Nb3WO8 (Cmmm); DFT (LDA); density of states within about 0.4 eV of the Fermi level 0.470 states/eV per atom
tetragonal As1 Ba1 Ni2 P1 (P4mm), ferromagnetic; TPSS (remark: doubtful); density of states within about 0.4 eV of the Fermi level 0.644 states/eV per atom; spin polarisation near the Fermi level -26.98 %
tetragonal Hf1 Nb1 O4 (I4_1/a); DFT-PBE (remark: doubtful); density of states within about 0.4 eV of the Fermi level 0.623 states/eV per atom
CoZnO2 (Cm), -0.75% biaxial strain in the (001) plane; DFT-PBEsol; density of states within about 0.4 eV of the Fermi level 0.362 states/eV per atom; largest spin moment on one atom 2.259 μB; energy relative to the unstrained cell 0.950 meV/atom; mean in-plane stress, positive in tension -1.671 GPa
tetragonal Ge1 Si9 Ta1 W4 (I4mm), +1% (001) biaxial strain; DFT-PBE; density of states within about 0.4 eV of the Fermi level 0.200 states/eV per atom; energy relative to the unstrained cell 3.935 meV/atom; mean in-plane stress, positive in tension 4.416 GPa
ZrSi5C5Sn (Cm); DFT-PBEsol; density of states within about 0.4 eV of the Fermi level 0.160 states/eV per atom
Si7C9 (Pmm2); rVV10; density of states within about 0.4 eV of the Fermi level 0.074 states/eV per atom
orthorhombic Fe2 Mn1 Ni9 (Cmmm), -1% (001) biaxial strain; DFT-PBEsol; density of states within about 0.4 eV of the Fermi level 0.839 states/eV per atom; spin polarisation near the Fermi level -32.83 %; largest spin moment on one atom 3.204 μB; energy relative to the unstrained cell 1.822 meV/atom; mean in-plane stress, positive in tension -2.903 GPa
orthorhombic Pt1 Ti2 (Immm); DFT-PBE; density of states within about 0.4 eV of the Fermi level 1.489 states/eV per atom; highest zone-centre vibration of the computed cell 241.0 cm⁻¹
orthorhombic Co1 Rh1 Ru2 (Pmm2), +1% (001) biaxial strain; DFT-r2SCAN; density of states within about 0.4 eV of the Fermi level 1.042 states/eV per atom; largest spin moment on one atom 1.848 μB
monoclinic Ge2 Ni3 Pt5 Si6 (Pm), +2.4% [100] uniaxial strain; DFT-PBE; density of states within about 0.4 eV of the Fermi level 0.278 states/eV per atom; energy relative to the unstrained cell 3.341 meV/atom; uniaxial stress, positive in tension 3.247 GPa
tetragonal Mo8 N5 (P-4m2); DFT-r2SCAN; density of states within about 0.4 eV of the Fermi level 0.574 states/eV per atom